{"formula": "amorphous SiO2 with a surface OH density of 4.1 nm⁻²", "case": "reaction O-H* + O-Zr(NEt2)3* → (O)2Zr(NEt2)2* + HNEt2 (later ligand exchange; following O-H* + Zr(NEt2)4 → O-Zr(NEt2)3* + HNEt2; the grafted Zr is bonded to one O of the surface), cell area 1.45 nm²", "xc": "r2SCAN+rVV10", "remark": "may be largely strain; one patch of a glass that a learned potential made", "length of the new Zr-O bond in the product [Å]": 2.04}